First-principles data

According to r2SCAN+rVV10, C14H18Cl4 (space group P21/c) has a C 2p PDOS per atom integrated over occupied states of 3.1, a H 1s PDOS per atom integrated over occupied states of 0.7, a barycentre of the filled part of the H 1s band referenced to the valence band edge E_v of -5.16 eV, a Cl 3p PDOS per atom integrated over occupied states of 5.2 and a barycentre of the filled part of the Cl 3p band referenced to the valence band edge E_v of -2.33 eV.

According to r²SCAN, FrReO4 (space group I41/a) has a Re 5d PDOS per atom integrated over occupied states of 3.9, a barycentre of the filled part of the Re 5d band referenced to the valence band edge E_v of -3.65 eV, an O 2p PDOS per atom integrated over occupied states of 4.7 and a barycentre of the filled part of the O 2p band referenced to the valence band edge E_v of -1.47 eV.

At the r²SCAN level, HfNiPt6 (space group P4/mmm) shows a Hf 5d PDOS per atom integrated over occupied states of 2.9, a normalized first moment of the occupied Hf 5d projected density of states about E_F of -3.87 eV, a Ni 3d PDOS per atom integrated over occupied states of 8.6, a normalized first moment of the occupied Ni 3d projected density of states about E_F of -2.23 eV, a Pt 5d PDOS per atom integrated over occupied states of 9.0 and a normalized first moment of the occupied Pt 5d projected density of states about E_F of -3.56 eV.

At the r²SCAN level, La2NiPt3Sn4 (space group P-4m2) shows a Pt 5d PDOS per atom integrated over occupied states of 9.0, a normalized first moment of the occupied Pt 5d projected density of states about E_F of -3.68 eV, a Sn 5s PDOS per atom integrated over occupied states of 1.4, a normalized first moment of the occupied Sn 5s projected density of states about E_F of -7.94 eV, a Sn 5p PDOS per atom integrated over occupied states of 2.8 and a normalized first moment of the occupied Sn 5p projected density of states about E_F of -3.31 eV.

According to r2SCAN+U, Na6CuF8 (space group I4/mmm) has a Cu 3d PDOS per atom integrated over occupied states of 9.1, a barycentre of the filled part of the Cu 3d band referenced to the valence band edge E_v of -3.19 eV, a F 2p PDOS per atom integrated over occupied states of 5.8 and a barycentre of the filled part of the F 2p band referenced to the valence band edge E_v of -2.70 eV.

According to r²SCAN, Ni6GaSi (space group P4/mmm) has a Ni 3d PDOS per atom integrated over occupied states of 8.8, a normalized first moment of the occupied Ni 3d projected density of states about E_F of -2.11 eV, a Ga 4s PDOS per atom integrated over occupied states of 1.3, a normalized first moment of the occupied Ga 4s projected density of states about E_F of -7.37 eV, a Ga 4p PDOS per atom integrated over occupied states of 2.5 and a normalized first moment of the occupied Ga 4p projected density of states about E_F of -4.38 eV.

At the r2SCAN+U level, Li2PbCuF8 (space group Cmmm) shows a F 2p PDOS per atom integrated over occupied states of 5.6 and a barycentre of the filled part of the F 2p band referenced to the valence band edge E_v of -2.57 eV.

According to r²SCAN, Ti2Pd3Cu3 (space group R32) has a Ti 3d PDOS per atom integrated over occupied states of 2.9, a normalized first moment of the occupied Ti 3d projected density of states about E_F of -2.04 eV, a Pd 4d PDOS per atom integrated over occupied states of 9.3, a normalized first moment of the occupied Pd 4d projected density of states about E_F of -3.41 eV, a Cu 3d PDOS per atom integrated over occupied states of 9.7 and a normalized first moment of the occupied Cu 3d projected density of states about E_F of -2.92 eV.

At the r2SCAN+U level, Ra3Fe2AmO9 (space group P-3m1) shows a Fe 3d PDOS per atom integrated over occupied states of 5.7, a barycentre of the filled part of the Fe 3d band referenced to the valence band edge E_v of -5.45 eV, an Am 6d PDOS per atom integrated over occupied states of 1.7, a barycentre of the filled part of the Am 6d band referenced to the valence band edge E_v of -3.56 eV, an Am 5f PDOS per atom integrated over occupied states of 5.8 and a barycentre of the filled part of the Am 5f band referenced to the valence band edge E_v of -1.69 eV.

According to r2SCAN+rVV10, As2S5 (space group Fdd2) has an As 4s PDOS per atom integrated over occupied states of 1.8, a barycentre of the filled part of the As 4s band referenced to the valence band edge E_v of -9.81 eV, an As 4p PDOS per atom integrated over occupied states of 2.7, a S 3p PDOS per atom integrated over occupied states of 4.3 and a barycentre of the filled part of the S 3p band referenced to the valence band edge E_v of -2.93 eV.

According to r2SCAN+U, Sr2La2CoW2O12 (space group R-3m) has a La 5d PDOS per atom integrated over occupied states of 1.1, a barycentre of the filled part of the La 5d band referenced to the valence band edge E_v of -3.90 eV, a La 4f PDOS per atom integrated over occupied states of 0.2, a barycentre of the filled part of the La 4f band referenced to the valence band edge E_v of -2.77 eV, a Co 3d PDOS per atom integrated over occupied states of 7.1 and a barycentre of the filled part of the Co 3d band referenced to the valence band edge E_v of -2.60 eV.

According to r²SCAN, Yb2Te4O11 (space group C2/c) has a Te 5p PDOS per atom integrated over occupied states of 1.9, a barycentre of the filled part of the Te 5p band referenced to the valence band edge E_v of -4.38 eV, an O 2p PDOS per atom integrated over occupied states of 5.0 and a barycentre of the filled part of the O 2p band referenced to the valence band edge E_v of -2.76 eV.

At the r²SCAN level, Ca6N3ICl2 (space group P-3m1) shows a N 2p PDOS per atom integrated over occupied states of 4.9, a barycentre of the filled part of the N 2p band referenced to the valence band edge E_v of -0.47 eV, an I 5p PDOS per atom integrated over occupied states of 5.7, a barycentre of the filled part of the I 5p band referenced to the valence band edge E_v of -2.96 eV, a Cl 3p PDOS per atom integrated over occupied states of 5.8 and a barycentre of the filled part of the Cl 3p band referenced to the valence band edge E_v of -4.79 eV.

At the r2SCAN+rVV10 level, C9H13NO6 (space group P21) shows a N 2p PDOS per atom integrated over occupied states of 3.5 and a barycentre of the filled part of the N 2p band referenced to the valence band edge E_v of -4.49 eV.

According to r²SCAN, TmNiGe (space group Pnma) has a Ge 4p PDOS per atom integrated over occupied states of 3.2 and a normalized first moment of the occupied Ge 4p projected density of states about E_F of -2.99 eV.

At the r2SCAN+rVV10 level, C11H18O4 (space group P21) shows a C 2p PDOS per atom integrated over occupied states of 2.8, a barycentre of the filled part of the C 2p band referenced to the valence band edge E_v of -4.38 eV, a H 1s PDOS per atom integrated over occupied states of 0.7, a barycentre of the filled part of the H 1s band referenced to the valence band edge E_v of -4.79 eV, an O 2p PDOS per atom integrated over occupied states of 4.6 and a barycentre of the filled part of the O 2p band referenced to the valence band edge E_v of -3.57 eV.

According to r2SCAN+U, Ba2NiTe3O12 (space group R-3m) has a Te 5p PDOS per atom integrated over occupied states of 1.2, a barycentre of the filled part of the Te 5p band referenced to the valence band edge E_v of -6.24 eV, an O 2p PDOS per atom integrated over occupied states of 5.1 and a barycentre of the filled part of the O 2p band referenced to the valence band edge E_v of -3.04 eV.

According to r²SCAN, Cu2Zn6Al (space group C2/m) has a Cu 3d PDOS per atom integrated over occupied states of 9.8, a normalized first moment of the occupied Cu 3d projected density of states about E_F of -3.73 eV, a Zn 3d PDOS per atom integrated over occupied states of 10, a normalized first moment of the occupied Zn 3d projected density of states about E_F of -8.06 eV, an Al 3p PDOS per atom integrated over occupied states of 3.1 and a normalized first moment of the occupied Al 3p projected density of states about E_F of -4.50 eV.

At the r²SCAN level, La2GaAl (space group Amm2) shows a La 5d PDOS per atom integrated over occupied states of 2.1, a normalized first moment of the occupied La 5d projected density of states about E_F of -1.26 eV, a La 4f PDOS per atom integrated over occupied states of 0.1, a normalized first moment of the occupied La 4f projected density of states about E_F of -0.87 eV, a Ga 4s PDOS per atom integrated over occupied states of 1.1 and a normalized first moment of the occupied Ga 4s projected density of states about E_F of -5.93 eV.

At the r²SCAN level, Ba2Zn4GaAl3 (space group P-4m2) shows a Ba 5p PDOS per atom integrated over occupied states of 6.0, a normalized first moment of the occupied Ba 5p projected density of states about E_F of -13.23 eV, a Zn 3d PDOS per atom integrated over occupied states of 10, a normalized first moment of the occupied Zn 3d projected density of states about E_F of -7.29 eV, a Ga 4s PDOS per atom integrated over occupied states of 1.5 and a normalized first moment of the occupied Ga 4s projected density of states about E_F of -5.85 eV.

According to r2SCAN+rVV10, Y6CuSb2 (space group P-62m) has a Sb 5p PDOS per atom integrated over occupied states of 3.8 and a normalized first moment of the occupied Sb 5p projected density of states about E_F of -3.23 eV.

At the r²SCAN level, Ba2YbSbO6 (space group Fm-3m) shows a Sb 5s PDOS per atom integrated over occupied states of 0.7, a barycentre of the filled part of the Sb 5s band referenced to the valence band edge E_v of -7.82 eV, a Sb 5p PDOS per atom integrated over occupied states of 1.1, a barycentre of the filled part of the Sb 5p band referenced to the valence band edge E_v of -4.60 eV, an O 2p PDOS per atom integrated over occupied states of 5.1 and a barycentre of the filled part of the O 2p band referenced to the valence band edge E_v of -2.19 eV.

According to r²SCAN, paralstonite barium calcium carbonate has a Ba 5p PDOS per atom integrated over occupied states of 6.0, a barycentre of the filled part of the Ba 5p band referenced to the valence band edge E_v of -10.45 eV, a C 2p PDOS per atom integrated over occupied states of 1.4, a barycentre of the filled part of the C 2p band referenced to the valence band edge E_v of -5.94 eV, an O 2p PDOS per atom integrated over occupied states of 4.9 and a barycentre of the filled part of the O 2p band referenced to the valence band edge E_v of -3.08 eV.

At the r2SCAN+rVV10 level, C20H18N8NiS4 (space group P-1) shows a Ni 3d PDOS per atom integrated over occupied states of 8.7, a barycentre of the filled part of the Ni 3d band referenced to the valence band edge E_v of -1.90 eV, a C 2p PDOS per atom integrated over occupied states of 2.5, a barycentre of the filled part of the C 2p band referenced to the valence band edge E_v of -6.22 eV, a N 2p PDOS per atom integrated over occupied states of 3.3 and a barycentre of the filled part of the N 2p band referenced to the valence band edge E_v of -5.85 eV.